Task: estimate the VASP (PBEsol) result for MgTe with 10% ZnTe, doped with 10^15.6 cm⁻³ N, grown at 600 °C with anion share 0.7 and 10^0 bar of hydrogen.
Answer: log10 p (cm^-3) 15.23, decimal logarithm of the compensation charge density in cm⁻³ 12.93 and supersaturation Δμ -0.102 eV

Q: What does VASP (PBEsol with hybrid band edges) give for WSe2, doped with 10^18 cm⁻³ Ta, grown at 1100 °C with anion share 0.1?
A: The log10 p (cm^-3) is 17.27, the acceptor ionization energy E_A is 0.158 eV, the log₁₀ solid solubility (cm⁻³) is 20.84 and the supersaturation Δμ is -1.40 eV.

Q: What does HSE06 defect energies with mass action give for WS2 grown in a hydrogen ambient (10^−3.5 bar, 1100 °C, anion share 0.85) with Nb at a doping level of 10^20.5 cm⁻³ and given a post-growth anneal at 425 °C (remark: hydrogen from H2 or its compound with the anion, whichever gives it the lower chemical potential)?
A: The log10 p (cm^-3) is 20.50 and the supersaturation Δμ is -0.133 eV.

Q: What does VASP (PBEsol with hybrid band edges) give for SnS, doped with 10^20 cm⁻³ Na and 10^19.4 cm⁻³ Pb, grown at 300 °C with anion share 1?
A: The log10 p (cm^-3) is 20.00, the decimal logarithm of the compensation charge density in cm⁻³ is 14.31, the log₁₀ solid solubility (cm⁻³) is 19.71 and the supersaturation Δμ is 0.0873 eV.

Q: What does our DFT code (r²SCAN) give for GaSe:Zn ([Zn] = 10^18 cm⁻³, growth temperature 900 °C, anion share 0.75)?
A: The log10 p (cm^-3) is 17.29, the log₁₀ solid solubility (cm⁻³) is 18.83 and the supersaturation Δμ is -0.325 eV.

Q: What does our DFT code (r²SCAN) give for Si, doped with 10^17.3 cm⁻³ Zn and 10^16 cm⁻³ P, grown at 1200 °C with 10^−4 bar of hydrogen, annealed at 600 °C?
A: The log10 p (cm^-3) is 17.24, the log₁₀ solid solubility (cm⁻³) is 17.40 and the supersaturation Δμ is -0.0313 eV.

Task: estimate the VASP (PBEsol with hybrid band edges) result for B-doped diamond (C) with a dopant concentration of 10^18.75 cm⁻³, annealed at 575 °C after growth at 1700 °C and a hydrogen pressure of 10^−3 bar (remark: hydrogen from H2 or its compound with the anion, whichever gives it the lower chemical potential).
Answer: log10 p (cm^-3) 16.36, log₁₀ solid solubility (cm⁻³) 19.76 and supersaturation Δμ -0.690 eV

Task: estimate the HSE06 defect energies in mass action result for Al-doped 4H-SiC (N_Al = 10^19.5 cm⁻³, T_growth = 2000 °C, anion share = 1).
Answer: log10 p (cm^-3) 18.31, decimal logarithm of the compensation charge density in cm⁻³ 15.5, log₁₀ solid solubility (cm⁻³) 20.08 and supersaturation Δμ -0.479 eV

Task: estimate the VASP (PBEsol with hybrid band edges) result for GaP:Be ([Be] = 10^18.3 cm⁻³, growth temperature 900 °C, anion share 0.6).
Answer: log10 p (cm^-3) 18.19, acceptor ionization energy E_A 0.0392 eV, decimal logarithm of the compensation charge density in cm⁻³ 16.25 and supersaturation Δμ -0.403 eV

Q: What does VASP (PBEsol) give for SnO:Li ([Li] = 10^17 cm⁻³, growth temperature 400 °C, anion share 1)?
A: The log10 p (cm^-3) is 19.35, the acceptor ionization energy E_A is 0.0606 eV and the supersaturation Δμ is -0.278 eV.

Task: estimate the HSE06 defect energies in mass action result for aluminum-doped 4H-SiC with a doping concentration of 10^18.8 cm⁻³, grown at 1700 °C, an anion share of 1 and a hydrogen pressure of 10^−1 bar (remark: hydrogen from H2 or its compound with the anion, whichever gives it the lower chemical potential).
Answer: log10 p (cm^-3) 17.65, decimal logarithm of the compensation charge density in cm⁻³ 13.94 and supersaturation Δμ -0.618 eV

Q: What does VASP (PBEsol with hybrid band edges) give for InP, doped with 10^15.4 cm⁻³ Mg, grown at 850 °C with anion share 0.7?
A: The log10 p (cm^-3) is 15.30, the decimal logarithm of the compensation charge density in cm⁻³ is 14.73 and the supersaturation Δμ is -0.917 eV.